Simulation summary

1. Ca₃MgIn₂ (space group No. 65): r²SCAN lowest plasmon frequency 10.34 eV
2. ZrCr2 (space group Cmcm): r²SCAN lowest plasmon frequency 9.24 eV, hyperbolic bandwidth 0.00 eV
3. NbReSi (space group No. 189): r²SCAN lowest plasmon frequency 22.25 eV, hyperbolic bandwidth 0.00 eV
4. Ti₅NbC₃ (space group No. 12): r²SCAN lowest plasmon frequency 15.86 eV, hyperbolic bandwidth 0.00 eV
5. La₃TiBi₅ (space group No. 193): r2SCAN+rVV10 lowest plasmon frequency 13.26 eV, hyperbolic bandwidth 0.00 eV
6. Ca4MgIn3 (space group R-3m): r²SCAN lowest plasmon frequency 10.38 eV, hyperbolic bandwidth 0.00 eV
7. Ca2Ni12P7 (space group P-6): r²SCAN lowest plasmon frequency 19.10 eV, hyperbolic bandwidth 0.00 eV
8. TaIrSi (space group Pnma): r²SCAN lowest plasmon frequency 21.58 eV, hyperbolic bandwidth 0.00 eV
9. MgRu3Si2 (space group P4/mmm): r²SCAN lowest plasmon frequency 21.78 eV, hyperbolic bandwidth 0.00 eV
10. DyRu₃B₂ (space group No. 191): r²SCAN lowest plasmon frequency 16.98 eV
11. SrPt₂Sb₂ (space group No. 129): r²SCAN lowest plasmon frequency 13.71 eV
12. HoPdIn (space group P-62m): r²SCAN lowest plasmon frequency 12.28 eV, hyperbolic bandwidth 0.00 eV
13. Mn3Fe (space group Cmcm): r²SCAN lowest plasmon frequency 8.27 eV, hyperbolic bandwidth 0.00 eV
14. CaRu₂As₂ (space group No. 139): r²SCAN lowest plasmon frequency 18.54 eV, hyperbolic bandwidth 0.00 eV
15. U₂Ru₃Be (space group No. 166): r²SCAN lowest plasmon frequency 15.20 eV
16. η-carbide-type Ti₃Zn₃O: r²SCAN lowest plasmon frequency 14.70 eV